Crystal, Symmetry, Case, Theory, Result
TiMoN2, "P-6m2, No. 187", -0.5% biaxial strain in the (0001) plane, PET-MAD-S 1.6 (machine-learned potential), total energy per atom referenced to zero strain 0.319 meV/atom; direction-averaged in-plane stress σ_ip (positive for tension) -0.998 GPa
titanium(IV) oxide(B), "C2/m, No. 12", +1.6% biaxial strain in the (001) plane, DFT-PBE, total energy per atom referenced to zero strain 6.068 meV/atom; direction-averaged in-plane stress σ_ip (positive for tension) 4.973 GPa
SnGeSiS6, "Cc, No. 9", -1% biaxial strain in the (001) plane, PET-OMat-S (machine-learned potential), total energy per atom referenced to zero strain 0.620 meV/atom; direction-averaged in-plane stress σ_ip (positive for tension) -0.400 GPa
B2 CuPd, Pm-3m, -2% biaxial strain in the (001) plane, MEAM (force field), total energy per atom referenced to zero strain 0.889 meV/atom; direction-averaged in-plane stress σ_ip (positive for tension) -0.439 GPa
In3Ga4P7, R3m, "-4.5% biaxial strain in the (0001) plane, other dimensions held", GFN1-xTB (tight binding), total energy per atom referenced to zero strain 55.72 meV/atom; direction-averaged in-plane stress σ_ip (positive for tension) -9.244 GPa
In3GaSbAs3, "Pmm2, No. 25", "+2% biaxial strain in the (001) plane, other dimensions held", DFT-PBEsol, total energy per atom referenced to zero strain 7.910 meV/atom; direction-averaged in-plane stress σ_ip (positive for tension) 2.182 GPa
antifluorite dimagnesium plumbide, -, +0.75% biaxial strain in the (001) plane, PET-OMat-S (machine-learned potential), total energy per atom referenced to zero strain 0.576 meV/atom; direction-averaged in-plane stress σ_ip (positive for tension) 0.464 GPa
AgCuAl, "C2/m, No. 12", +1.5% biaxial strain in the (001) plane, PET-OMAD-S (machine-learned potential), total energy per atom referenced to zero strain 1.345 meV/atom; direction-averaged in-plane stress σ_ip (positive for tension) 0.869 GPa
InAl3N4, P3m1, -0.5% biaxial strain in the (0001) plane, DFT-PBEsol, total energy per atom referenced to zero strain 0.730 meV/atom; direction-averaged in-plane stress σ_ip (positive for tension) -1.887 GPa
CsTlBr3, "Pm-3m, No. 221", +1.5% uniaxial strain along [110], PET-OMAD-S (machine-learned potential), total energy per atom referenced to zero strain 0.502 meV/atom; σ_uniaxial (tensile > 0) 0.278 GPa
ordered Sn1.5Ge1.5N4, "R-3m, No. 166", +0.75% biaxial strain in the (0001) plane, SevenNet-0 (machine-learned potential), total energy per atom referenced to zero strain 1.492 meV/atom; direction-averaged in-plane stress σ_ip (positive for tension) 2.620 GPa
BiSbAs2O10, P-1, +2% biaxial strain in the (100) plane, WC, total energy per atom referenced to zero strain 3.740 meV/atom; direction-averaged in-plane stress σ_ip (positive for tension) 2.063 GPa